First-principles data

Within DFT-HSE06, monoclinic BaMnFeOSe$_{2}$ [P2$_{1}$/m, No. 11] is found to have a computed electronic band gap of 3.00 eV.